First-principles data

Q: What does LDA give for W3Te (No. 223) (with the lattice vectors of Nb3Te)?
A: The near-Fermi-level density of states (DOS, window half-width ≈ 0.2 eV) is 0.686 states/eV per atom.

Task: estimate the PBEsol result for AlZr6Sn (No. 187).
Answer: near-Fermi-level density of states (DOS, window half-width ≈ 0.2 eV) 0.654 states/eV per atom

Q: What does WC give for WPtAgAl (No. 216)?
A: The near-Fermi-level density of states (DOS, window half-width ≈ 0.2 eV) is 1.231 states/eV per atom and the mean Fermi velocity ⟨vF⟩ is 1.872 10⁵ m/s.

Q: What does BLYP give for CoGe2 (No. 58)?
A: The near-Fermi-level density of states (DOS, window half-width ≈ 0.2 eV) is 0.493 states/eV per atom.

Q: What does LDA give for NbV2N (C2/m)?
A: The near-Fermi-level density of states (DOS, window half-width ≈ 0.2 eV) is 0.683 states/eV per atom and the mean Fermi velocity ⟨vF⟩ is 3.005 10⁵ m/s.

Q: What does PBEsol give for Ga3AlN2P2 (No. 156) (with the lattice vectors of Ga3AlN2As2)?
A: The near-Fermi-level density of states (DOS, window half-width ≈ 0.2 eV) is 0.090 states/eV per atom.

Task: estimate the PBEsol result for CaPd2As2 (No. 139).
Answer: near-Fermi-level density of states (DOS, window half-width ≈ 0.2 eV) 0.365 states/eV per atom, GH 29.53 GPa, aggregate Young's modulus Y (VRH) 80.71 GPa, elastic constant C11 146.8 GPa, elastic constant C12 57.61 GPa and elastic constant C13 88.18 GPa

Task: estimate the r2SCAN result for La2AuCuGe2 (No. 156).
Answer: near-Fermi-level density of states (DOS, window half-width ≈ 0.2 eV) 0.355 states/eV per atom, Drude ħω_p (rms average over x, y and z) 1.522 eV, Drude plasma frequency for light polarized in the basal plane 1.786 eV, ⟨ρλ⟩ (orientational average) 78.91 10⁻¹⁶ Ω m² and (ρλ)_ab 59.19 10⁻¹⁶ Ω m²

Task: estimate the PBEsol result for CoPtGe2Si2 (No. 166) (with the lattice vectors of CoNiGe2Si2).
Answer: near-Fermi-level density of states (DOS, window half-width ≈ 0.2 eV) 0.185 states/eV per atom, Drude ħω_p (rms average over x, y and z) 5.059 eV, Drude plasma frequency for light polarized in the basal plane 5.216 eV, intraband plasma energy for polarisation parallel to the c axis 4.730 eV, ⟨ρλ⟩ (orientational average) 16.72 10⁻¹⁶ Ω m² and (ρλ)_ab 15.86 10⁻¹⁶ Ω m²

Q: What does HSE12+SOC give for BaCu2InS4 (No. 121)?
A: The near-Fermi-level density of states (DOS, window half-width ≈ 0.2 eV) is 0.337 states/eV per atom.

Task: estimate the HSE06 result for Pb2IrRhN2 (No. 47).
Answer: near-Fermi-level density of states (DOS, window half-width ≈ 0.2 eV) 0.302 states/eV per atom

Task: estimate the r²SCAN+D3(BJ) result for TiVTaS6 (P3m1) (on the lattice of TiSnTaS6).
Answer: near-Fermi-level density of states (DOS, window half-width ≈ 0.2 eV) 0.427 states/eV per atom, spin polarization near EF 43.32 % and maximum local spin moment 1.295 Bohr magnetons

Q: What does r²SCAN+SOC give for Ni3In2Se2 shandite?
A: The near-Fermi-level density of states (DOS, window half-width ≈ 0.2 eV) is 0.501 states/eV per atom.

Q: What does WC give for LaCuO3 (R-3c) (-1.2% uniaxial strain along [11-20])?
A: The near-Fermi-level density of states (DOS, window half-width ≈ 0.2 eV) is 0.275 states/eV per atom, the E_strain is 0.303 meV per atom and the uniaxial tensile stress (negative in compression) is -0.939 GPa.

Q: What does HSE06 give for V2WTa2 (No. 166)?
A: The near-Fermi-level density of states (DOS, window half-width ≈ 0.2 eV) is 1.087 states/eV per atom.

Task: estimate the r2SCAN result for YNi4Si (No. 65).
Answer: near-Fermi-level density of states (DOS, window half-width ≈ 0.2 eV) 0.586 states/eV per atom, Drude ħω_p (rms average over x, y and z) 4.420 eV and ⟨ρλ⟩ (orientational average) 11.18 10⁻¹⁶ Ω m²